Computed values

Ag3CuTi2 (P-6m2, #187) by LDA (VWN) (remark: doubtful: it includes the strain energy of another functional's geometry) -> alloy formation enthalpy from the P6/mmm parent compounds TiCu2 and TiAg2 33.62 meV per atom
AgCu3Ti2 (P-6m2, #187) by SCAN (remark: doubtful: it includes the strain energy of another functional's geometry) -> alloy formation enthalpy from the P6/mmm parent compounds TiCu2 and TiAg2 35.18 meV per atom